{"compound": "NiSi (nickel monosilicide)", "space_group": "No. 62", "system": "C-H complex (off-center substitutional C at the Ni site, interstitial H), MnP type structure, 96-site supercell, 3.95 Å apart, sharing no host neighbours, C beside 4 Si and 1 Ni, H beside 3 Ni and 1 Si", "method": "r2SCAN meta-GGA", "shortest H-Ni distance [Å]": 1.69}